DFT results

- the reaction Si3H8* → SiH3SiHSiH3* + H* on Co/Si-terminated CoSi(100) precovered with 1.9 (Cp) per nm², 1.56 nm² cell: optB88-vdW//rev-vdW-DF2 (remark: not checked against measurements; an adsorbate has partly split; an adsorbed state may be short-lived; it may split as it lands) ΔE_rxn (species adsorbed separately) -0.43 eV
- the reaction Ni(CH2CHCH)* → Ni* + CH2CHCH* on Al/Ni-terminated NiAl(110) precovered with 6.4 Al(CH3) per nm², 0.94 nm² cell: rev-vdW-DF2 (remark: this method puts whole depositions too far uphill; the layer rearranges into a higher form than its reference, and a lower one may exist; an adsorbed state may be short-lived) ΔE_rxn (species adsorbed separately) -0.08 eV
- Si(001) 2x1 (rest of the surface covered with H), reaction CH3* + H* → CH4(g) (recombinative desorption) at facing atoms of two dimer rows (Si-CH3 and Ge-H), A_cell = 2.36 nm²: r2SCAN+rVV10 (remark: not checked against measurements) E(separated products) − E(initial state) 1.84 eV, reaction energy with the products still adsorbed 1.70 eV, E_des of the gas-phase product 0.14 eV
- hydroxyl-covered β-Ga₂O₃(010) surface bearing 5.8 terminal and 5.8 bridging OH groups nm⁻², reaction O-H* + In(acac)3 → O-In(acac)2* + Hacac (first ligand exchange), in-plane supercell area 1.37 nm²: HSE06-D3(BJ)//r2SCAN+rVV10 (remark: not checked against measurements) energy change on going from the separated reactants to the separated products -0.95 eV, reaction energy ΔE, separated reactants → separated products, at the most favorable site found -1.34 eV, reaction energy from separated reactants to adsorbed products, before desorption -1.57 eV, desorption energy of the gas-phase product 0.61 eV
- hydroxylated α-cristobalite SiO₂(101) with 4.9 single silanols per nm², reaction O-Co(C5H5)* + MeOH → O-Co(OMe)* + CpH (co-reactant's ligand exchange; following O-H* + CoCp2 → O-Co(C5H5)* + CpH; the grafted Co is bonded to one O and one OH of the surface), in-plane supercell area 1.63 nm²: RPBE//r2SCAN+rVV10 (remark: not checked against measurements; the reference surface isn't in its lowest form; the reference surface relaxed to a lower form) energy change on going from the separated reactants to the separated products 0.35 eV, reaction energy from separated reactants to adsorbed products, before desorption 0.09 eV, desorption energy of the gas-phase product 0.26 eV
- dissociation of adsorbed CH₃Cl into adsorbed CH₃ and Cl on the Al/Ru-terminated RuAl(110) surface: rev-vdW-DF2 (remark: not checked against measurements) ΔE_rxn (species adsorbed separately) -1.33 eV
- the reaction CH3C(C)OH* → CH2C(C)OH* + H* on Ir(100): rev-vdW-DF2 (remark: not checked against measurements) ΔE_rxn (species adsorbed separately) 0.04 eV
- non-crystalline GeSe, reaction Ge-Ge + HCl → Ge-Cl + H-Ge of one molecule with one Ge-Ge bond, site-averaged over 3 representative bonds: PBE0-D3(BJ) on r2SCAN+rVV10 geometries (remark: the same calculation in r2SCAN+rVV10 missed its lab check on reaction energies; a learned potential made the glass; many such bonds gave no path) energy of the product minus that of the free molecule plus the empty glass 0.86 eV
- hydroxylated h-La₂O₃(0001) with 10.0 OH/nm², reaction O-H* + O-Ti(NMe2)3* → (O)2Ti(NMe2)2* + HNMe2 (later ligand exchange; following O-H* + Ti(NMe2)4 → O-Ti(NMe2)3* + HNMe2; the grafted Ti is bonded to one O and one OH of the surface), in-plane supercell area 1.20 nm²: HSE06-D3(BJ)//r2SCAN+rVV10 (remark: not checked against measurements; other bonds change too) net reaction energy to the desorbed, separated products 0.00 eV
- ligand dissociation step Rh(acac)(CO)(ad) → acac(ad) + Rh(CO)(ad) on the (100) facet of Rh, acac: acetylacetonate: rev-vdW-DF2 (remark: this method puts whole depositions too far uphill) ΔE_rxn (species adsorbed separately) 0.37 eV
- clean titanium-terminated TiN(111) surface, etch step O2(g) → 2 O (each on 3 Ti) (O2 breaking its O-O bond), 0.93 nm² slab cell: rev-vdW-DF2//r2SCAN+rVV10 (remark: not checked against measurements; its electronic state is in doubt; r2SCAN+rVV10's magnetism here may be an artefact) reaction energy relative to the separated reactants -11.33 eV
- TiO₂ (anatase, clean (101) surface), reaction SiH3* → SiH2* + H* (further dissociation; following SiH3(NiPr2) → SiH3* + NiPr2*; the grafted Si is bonded to one O of the surface), in-plane supercell area 1.16 nm²: RPBE//r2SCAN+rVV10 (remark: not checked against measurements) ΔrE 0.78 eV, reaction energy into the product at the optimal site identified 0.59 eV
- unpassivated GaAs(110) surface, reaction Si2Cl6 → SiCl3* + SiCl3* (dissociative adsorption; SiCl3 = trichlorosilyl), in-plane supercell area 1.35 nm²: RPBE//r2SCAN+rVV10 (remark: not checked against measurements) reaction energy from separated reactants to product 0.41 eV
- dissociation of adsorbed SiH₂Cl₂ into adsorbed SiHCl₂ and adsorbed H on Ni-terminated δ-Ni₂Si(100), axes ordered b < a < c, at a CH₂CHCH₂ precoverage of 2.9 nm⁻², slab cell with a surface area of 1.05 nm²: RPBE//rev-vdW-DF2 (remark: not checked against measurements; the layer rearranges into a higher form than its reference, and a lower one may exist) ΔE_rxn (species adsorbed separately) 0.11 eV
- reaction HfCpCl3* → HfCl3* + (Cp)* on Si-terminated HfSi(210) (axes b < c < a): rev-vdW-DF2 (remark: this method puts whole depositions too far uphill) ΔE_rxn (species adsorbed separately) -0.05 eV
- bond scission in adsorbed SiHN(CH₃)₂ yielding SiN(CH₃)₂* + H* on the Ni/Si termination of NiSi(010) (Miller indices for b < a < c): RPBE//rev-vdW-DF2 (remark: not checked against measurements) ΔE_rxn (species adsorbed separately) 0.03 eV
- the reaction CH3CH2I* → CH3CHI* + H* on Ru(0001) precovered with 2.0 CH2CHCHCH2 per nm², 1.02 nm² cell: rev-vdW-DF2 (remark: not checked against measurements; an adsorbed state may be short-lived) ΔE_rxn (species adsorbed separately) 1.46 eV
- GaF₃(011̄2) at its fivefold site, ligand transfer F* + SiCl(CH3)3 → Cl* + SiF(CH3)3, which hands Cl to a top Ga atom (originally bonded to 5 F), 2.01 nm² slab cell: ωB97M-V//r2SCAN+rVV10 (remark: not checked against measurements; the ligand ends on another atom) energy change from the most tightly bound state found to the separated products 1.56 eV
- Si(100)-(2×1):F with one F per dimer atom, etch step F(g) → F (on the site's own Si), with the surface's Si-Si parted (the first reaction of F• near the Si-Si dimer bond of (*Si)2(*SiF)SiF; biaxially strained by -2%), A_cell = 1.14 nm²: RPBE//r2SCAN+rVV10 (remark: not checked against measurements) product energy relative to the separated reactants -3.36 eV
- CH₃OH* → CH₃* + OH* on Mo(110) precovered with 8.9 Cl atoms/nm², slab cell with a surface area of 1.12 nm²: rev-vdW-DF2 (remark: not checked against measurements; the layer rearranges into a higher form than its reference, and a lower one may exist) ΔE_rxn (species adsorbed separately) -0.34 eV
- the reaction C2H2* → CHC* + H* on Co/Si-terminated CoSi2(110): optB88-vdW//rev-vdW-DF2 (remark: not checked against measurements) ΔE_rxn (species adsorbed separately) 1.03 eV
- fluorosilicate glass (SiOF) with 7% F (modelled as Si36F8O68), reaction Si-O + HBr → Si-Br + H-O of one molecule with one Si-O bond, at one 1.62 Å bond picked as typical, with the attacked Si bonded to 4 O, and the leaving O to 2 Si at an angle of 150° to the bond: r2SCAN+rVV10 (remark: this method missed its lab check on reaction energies; the glass is a bond-switching model) energy of the product minus that of the free molecule plus the empty glass 0.99 eV
- hydroxylated m-HfO₂(1̄11) with 2.3 terminal and 2.3 bridging OH per nm², reaction O-TaCl4* + H2O → O-TaCl3(OH)* + HCl (co-reactant's ligand exchange; following O-H* + TaCl5 → O-TaCl4* + HCl; the grafted Ta is bonded to two O of the surface), A_cell = 1.31 nm²: RPBE//r2SCAN+rVV10 (remark: not checked against measurements; the reference surface relaxed to a lower form; the surface rearranged as it relaxed) final-state energy with the by-product desorbed, referenced to the isolated reactants 0.03 eV, ΔE_rxn (separated reactants → separated products, best site found) -0.37 eV
- non-crystalline ZrSiO₄, reaction Zr-O + NH3 → Zr-NH2 + H-O of one molecule with one Zr-O bond, for a single typical 2.19 Å bond, target Zr 7-fold coordinated by O, leaving O attached to 1 Si and 2 Zr at 102° and 105° to the bond: PBE0-D3(BJ) on r2SCAN+rVV10 geometries (remark: the same calculation in r2SCAN+rVV10 missed its lab check on reaction energies; a learned potential made the glass; other bonds change too; the search is unsure in glasses with a metal; includes a lasting rearrangement of the glass) energy of the product minus that of the free molecule plus the empty glass 0.53 eV